We ran PET-OMat-S (machine-learned potential) on Co1 Fe2 Mn2 (C2/m, #12) and found that its volume is 11.2 Å³ per atom.
We ran PET-OMat-S (machine-learned potential) on Ba4 S1 Se3 (Pm-3m, #221) and found that its shear modulus (Hill average) is 21.54 GPa, its Young's modulus (Hill average) is 54.04 GPa, its highest zone-centre vibration of the computed cell is 130.8 cm⁻¹, its energy of mixing from BaS and BaSe in the Fm-3m structure is 8.819 meV/atom, its Poisson's ratio (Hill average) is 0.254 and its longitudinal speed of sound in a polycrystal is 3.748 km/s.